First-principles data

crystal; symmetry; theory; result; lab value
orthorhombic Zr2Ir3Pt3; Pmmm, no. 47; DFT (r2SCAN); "theoretical density 17.66 g/cm3; energy relative to the most stable decomposition products 14 meV per atom; cohesive energy 7.17 eV/atom; electronic DOS g(EF) 0.45 per eV per atom"; -
monoclinic BiRuO3(OH)2; Cc, no. 9; DFT (r2SCAN); "theoretical density 6.70 g/cm3; cohesive energy 4.14 eV/atom"; -
orthorhombic vanadium(IV) oxide; Pca2_1, no. 29; r2SCAN+U; "theoretical density 4.69 g/cm3; energy relative to the most stable decomposition products -15 meV per atom"; VO2 (monoclinic, P21/c): density 4.65 g/cm³ (X-ray density)
monoclinic YCuS2; P2_1/c, no. 14; DFT (r2SCAN); "theoretical density 4.84 g/cm3; energy relative to the most stable decomposition products -9 meV per atom; cohesive energy 5.09 eV/atom"; -